We ran r2SCAN on cubic FeRh12B6 in Im-3, #204 and found that its 3d-projected local density of states at the Fermi level per eV per iron atom is 0.33, its 4d-projected local density of states at the Fermi level per eV per rhodium atom is 0.63 and its 2p-projected local density of states at the Fermi level per eV per boron atom is 0.071.
When Zr2Fe5SiB2 in Pm is calculated with r2SCAN, the average Zr Bader charge is 1.54 e, the average Fe Bader charge is -0.21 e, the average Si Bader charge is -0.31 e and the average B Bader charge is -0.87 e.
When RbCeCo2Cl8 in R-3 is calculated with r²SCAN+U+rVV10, the VBM offset between the two spin channels is 1.40 eV and the width of the fully spin-polarized energy window above the CBM is 0.45 eV.
When SrCuInSe3 in P21/m is calculated with r2SCAN, the r²SCAN bandgap excluding SOC is 0.60 eV.
We ran r2SCAN on monoclinic Ba3Sr2Au4 in C2/m, #12 and found that its average Ba Bader charge is 1.22 e, its average Sr Bader charge is 1.12 e and its average Au Bader charge is -1.48 e.
When triclinic Lu6CoBr10 in P-1, #2 is calculated with r²SCAN+rVV10, the electron occupation of the 4p subshell per bromine atom is 5.3 and the Br 4p-band center vs. VBM (occupied states) is -4.96 eV.
When triclinic GaTeSe2 in P1, #1 is calculated with r²SCAN+rVV10, the elastic tensor component C24 is -3.8 GPa, the elastic tensor component C25 is -2.0 GPa, the elastic tensor component C26 is 2.0 GPa, the elastic tensor component C34 is -2.8 GPa, the elastic tensor component C35 is -1.4 GPa and the elastic tensor component C36 is 5.4 GPa.
When Zr6CI12 in R-3 is calculated with HSE06, the computed bandgap is 0.62 eV.
We ran r2SCAN on tetragonal RuRh6Ga in P4/mmm, #123 and found that its density of states at the Fermi energy is 0.72 per eV per atom.
We ran r²SCAN+rVV10 shifted to the HSE06 gap on triclinic Se2F in P1, #1 and found that its RI at 589 nm (vibration direction 40° from a) is 3.23, its refractive index at 46° from [001] at a wavelength of 589 nm is 3.14 and its RI at 589 nm (vibration direction 50° from a) is 3.51.
When NaCoF4 in P21/c is calculated with r²SCAN+U, the mean atomic volume is 12.5 Å³/atom.
When trigonal Fr3Y(AsO4)2 in P-3m1, #164 is calculated with r2SCAN, the electron occupation of the 4d subshell per yttrium atom is 1.2, the Y 4d-band center vs. VBM (occupied states) is -2.87 eV, the electron occupation of the 4s subshell per arsenic atom is 0.5, the As 4s-band center vs. VBM (occupied states) is -7.76 eV, the electron occupation of the 4p subshell per arsenic atom is 1.2 and the As 4p-band center vs. VBM (occupied states) is -4.17 eV.
We ran r2SCAN on Al2Ge2O7 in P21/c and found that its average Bader volume of Al is 3.5 Å3, its average Bader volume of Ge is 7.2 Å3 and its average Bader volume of O is 14.8 Å3.
We ran r²SCAN+rVV10 on trigonal Cs2CuRuCl6 in P-3m1, #164 and found that its 3d-projected local density of states at the Fermi level per eV per copper atom is 0.68, its 4d-projected local density of states at the Fermi level per eV per ruthenium atom is 0.54 and its 3p-projected local density of states at the Fermi level per eV per chlorine atom is 0.088.
When LaGeBO5 in P31 is calculated with r2SCAN, the abs(C_Q) for Ge is 48.9 MHz, the highest zero-field quadrupole resonance frequency of the Ge nuclei is 7.59 MHz, the main component V_zz of the EFG tensor at B is 0.50 ×10²¹ V/m², the EFG asymmetry (B) is 0.86, the abs(C_Q) for B is 0.493 MHz and the highest zero-field quadrupole resonance frequency of the B nuclei is 0.276 MHz.
When Ge3N4 in I-43d is calculated with r2SCAN, the electron effective mass is 0.23 m0.
When tetragonal ScAg8 in I4/mmm, #139 is calculated with r2SCAN, the G-modulus is 26.5 GPa, the elastic modulus (E) is 73.1 GPa, the Poisson's ratio is 0.38, the mass per unit volume is 9.46 g/cm³, the bulk modulus under hydrostatic loading is 99.7 GPa and the A^U is 2.0.
We ran r²SCAN+U on Ca6Co3FeO12 in C2 and found that its mean atomic volume is 11.2 Å³/atom.
When C16H24N6O6S2 in P-1 is calculated with r²SCAN+rVV10, the electron DOS effective mass is 3.9 m0, the N_c at room temperature is 2e+20 per cm³, the spacing of the two lowest CBs is 0.25 eV, the hole effective mass is 8.9 m0, the valence band DOS mass is 9.1 m0 and the valence-band effective DOS at room temperature is 6.8e+20 per cm³.
We ran HSE06 on monoclinic Tl2HfI2Cl4 in C2/m, #12 and found that its computed lowest direct bandgap is 3.88 eV, its computed band gap in the presence of spin-orbit coupling is 3.54 eV and its computed minimum direct band gap with spin-orbit coupling is 3.66 eV.
We ran HSE06 on FeZrSbO6 in P312 and found that its computed lowest direct bandgap is 3.58 eV and its computed band gap in the presence of spin-orbit coupling is 3.55 eV.
We ran r2SCAN on rhombohedral RbMo6Se7 in R-3, #148 and found that its electron occupation of the 4p subshell per rubidium atom is 6.0, its DOS-weighted average of E − E_F over occupied Rb 4p states is -11.53 eV, its electron occupation of the 4d subshell per molybdenum atom is 5.2, its DOS-weighted average of E − E_F over occupied Mo 4d states is -2.50 eV, its electron occupation of the 4p subshell per selenium atom is 4.5 and its DOS-weighted average of E − E_F over occupied Se 4p states is -3.23 eV.
We ran r2SCAN on Cr2Rh9Zn in P4/mmm and found that its abs(C_Q) for Zn is 2.26 MHz and its highest zero-field quadrupole resonance frequency of the Zn nuclei is 0.678 MHz.
When triclinic NiCr(PO4)2 in P1, #1 is calculated with r²SCAN+U, the electron effective mass is 16.00 m0.